Computed values

Calculations on the rhombohedral Sb$_2$Te$_3$(0001)/trigonal SrZn$_2$As$_2$(0001) heterointerface with r2SCAN+rVV10 with HSE06 band edges yield a valence offset (film less substrate) of -0.576 eV and a conduction offset (film less substrate) of -1.45 eV. With r2SCAN+rVV10, we obtain for P6222 NbGe2(10-10) on I4/mcm Co2B(101) a work of separation of 4.01 J/m², a shortest distance across of 2.30 Å and a contact potential of -0.724 eV. With r2SCAN+rVV10, we obtain for cubic TiN(100) on 6H SiC(10$\bar{1}$0) a shortest distance across of 1.76 Å and an interface dipole of -2.04 eV. Calculations on tetragonal AlGaAs$_2$(112) [zincblende (110)] on tetragonal ZnF$_2$(100) with r2SCAN+rVV10 yield a work of separation of 1.13 J/m², a shortest distance across of 1.83 Å and an interface dipole of -0.0767 eV. Calculations on the cubic ZnTe(111)B/α-Li$_2$O(111) heterointerface with r2SCAN+rVV10 with HSE06 band edges yield a valence offset (film less substrate) of 1.23 eV and a conduction offset (film less substrate) of -3.40 eV. With r2SCAN+rVV10, we obtain for orthorhombic BaBr$_2$(001) on hexagonal WSe$_2$(0001) a work of separation of 0.272 J/m², a shortest distance across of 3.44 Å and an interface dipole of 0.247 eV. Calculations on OSc$_3$Sn [Pm$\bar{3}$m, #221] (partner: Mg(0001), face: (1 1 1)) with r2SCAN yield a work of adhesion to Mg(0001) by r2SCAN of 1.69 J/m² and a wetting ratio with Mg(0001) by r2SCAN of 1.383. With r2SCAN+rVV10 with HSE06 band edges, we obtain for Cmc21 Si2N2O(010) on Fd-3m Si(111) a valence offset (film less substrate) of -2.42 eV and a conduction offset (film less substrate) of 3.12 eV. Calculations on Fm-3m TaC(100) on R-3m Sb2Te3(0001) with r2SCAN+rVV10 yield a shortest distance across of 3.09 Å and an interface dipole of -0.652 eV. Calculations on Im-3m Ta(110) on C2/c SrGeO3(11-1) with r2SCAN+rVV10 with HSE06 band edges (remark: this method failed a lab check: a barrier's change between two metals on one substrate) yield an electron barrier of 0.460 eV and a hole barrier of 4.81 eV. Calculations on tetragonal FePt(101) on cubic Rb$_2$S(111) with r2SCAN+rVV10 (remark: this method failed a lab check: work of separation) yield a work of separation of 0.817 J/m². With r2SCAN+rVV10, we obtain for bcc Cr(110) on monoclinic HfS$_3$(001) a shortest distance across of 2.30 Å and an interface dipole of 0.0704 eV. With HSE06+SOC, we obtain for the Cd$_{0.5}$Mg$_{0.5}$S/Zn$_{0.1875}$Mg$_{0.8125}$S heterojunction on a (001) GaAs substrate an electron barrier from the first layer into the second of 0.715 eV, a hole barrier from the first layer into the second of 0.318 eV, a computed first layer's gap of 3.13 eV and a computed second layer's gap of 4.16 eV. Calculations on the orthorhombic Si$_2$CN$_4$(100)/cubic In$_2$O$_3$(100) heterointerface with r2SCAN+rVV10 with HSE06 band edges yield a valence offset (film less substrate) of 0.378 eV and a conduction offset (film less substrate) of 3.54 eV. Calculations on Fm-3m Rb2TeCl6(111) on R3m Sb2TeSe2(0001) with r2SCAN+rVV10 with HSE06 band edges yield a valence offset (film less substrate) of -1.61 eV and a conduction offset (film less substrate) of 0.957 eV. Calculations on rhombohedral SnSb$_2$Te$_4$(0001) on rhombohedral MgTiO$_3$(0001) with r2SCAN+rVV10 yield a work of separation of 0.370 J/m², a shortest distance across of 3.09 Å and an interface dipole of -0.218 eV. With r2SCAN+rVV10 with HSE06 band edges, we obtain for a ζ-Fe2N-type W$_2$C(010) contact to cubic ZnS(110) (remark: this method failed a lab check: a barrier's change between two metals on one substrate) an electron barrier of 1.07 eV and a hole barrier of 2.33 eV. Calculations on the 4H-CdBr$_2$(0001) [4H polytype]/hexagonal MoSe$_2$(0001) heterointerface with r2SCAN+rVV10 with HSE06 band edges yield a valence offset (film less substrate) of -2.44 eV and a conduction offset (film less substrate) of 0.0430 eV. With r2SCAN+rVV10, we obtain for rhombohedral KLaS$_2$(10$\bar{1}$4) on tetragonal CuInSe$_2$(110) a work of separation of 0.548 J/m², a shortest distance across of 2.21 Å and an interface dipole of -1.32 eV. With r2SCAN+rVV10 with HSE06 band edges, we obtain for a B2 TmTl(110) contact to zinc-blende BN(110) (remark: this method failed a lab check: a barrier's change between two metals on one substrate; 4f levels left out) an electron barrier of 3.02 eV and a hole barrier of 2.77 eV. Calculations on P63/mmc CuAlO2(10-10) on Pm-3m TlBr(100) with r2SCAN+rVV10 yield a work of separation of 0.315 J/m², a shortest distance across of 2.81 Å and an interface dipole of 0.461 eV. Calculations on Ti-terminated 312 MAX-structured Ti$_3$SiC$_2$(0001) covered by TiN(001) with r2SCAN+rVV10 yield a work of separation of 2.88 J/m², a work of adhesion (at most twice the metal's surface energy) of 2.88 J/m², a contact angle of 51.9 degrees and a spacing of 2.15 Å. Calculations on the cubic Rb$_2$Te(111)/tetragonal KAlF$_4$(001) heterointerface with r2SCAN+rVV10 with HSE06 band edges yield a valence offset (film less substrate) of 6.27 eV and a conduction offset (film less substrate) of -0.909 eV. Calculations on cubic Pd$_3$Sn(100) on fcc Cu(100), fit 4 with r2SCAN+rVV10 yield a work of separation of 3.41 J/m², a shortest distance across of 2.39 Å and a contact potential of 0.440 eV. With r2SCAN+rVV10, we obtain for a film of BaAu2P4(001) (Fddd) on Ag2BaSnSe4(010) (I222) a work of separation of 0.529 J/m², a shortest distance across of 2.46 Å and an interface dipole of -0.393 eV. With r2SCAN+rVV10, we obtain for CaF2-type NiSi$_2$(110) on orthorhombic AlGaN$_2$(100) [wurtzite (11-20)] a shortest distance across of 1.81 Å and an interface dipole of 0.703 eV. Calculations on face-centered cubic Pt(111) on cubic MgAg(110), fit 4 with r2SCAN+rVV10 yield a work of separation of 3.35 J/m², a shortest distance across of 2.49 Å and a contact potential of 1.60 eV. With r2SCAN+rVV10, we obtain for α-Co$_2$Si(001) on trigonal BaMg$_2$Sb$_2$(10$\bar{1}$1) (remark: this method failed a lab check: work of separation) a work of separation of 1.39 J/m². Calculations on cubic Sr$_3$SnO(111) on rhombohedral PdCoO$_2$(0001) with r2SCAN+rVV10 yield a work of separation of 4.43 J/m², a shortest distance across of 2.15 Å and a contact potential of -4.96 eV. Calculations on cubic GaSb(111)A on rhombohedral MoS$_2$(0001) with r2SCAN+rVV10 yield a work of separation of 0.191 J/m², a shortest distance across of 3.15 Å and an interface dipole of -0.611 eV. With r2SCAN+rVV10, we obtain for orthorhombic PtSi(011) on NaCl-type InTe(100) a work of separation of 1.04 J/m², a shortest distance across of 2.57 Å and a contact potential of 0.585 eV. Calculations on the rhombohedral Sr$_2$NI(0001)/antifluorite Be$_2$C(111) heterointerface with r2SCAN+rVV10 with HSE06 band edges yield a valence offset (film less substrate) of -1.92 eV and a conduction offset (film less substrate) of -1.03 eV.